[DFT (r2SCAN)] HoCuPH (space group P4/nmm): density = 7.98 g/cm³, energy above the convex hull of competing phases = -11 meV per atom, D(EF) = 0.03 per eV per atom
[DFT (r2SCAN)] Cu2SnS3 (space group Cc): density = 4.74 g/cm³, cohesion energy = 3.74 eV per atom, D(EF) = 0.006 per eV per atom; vs experiment: density 4.708 g/cm³ (monoclinic, X-ray density)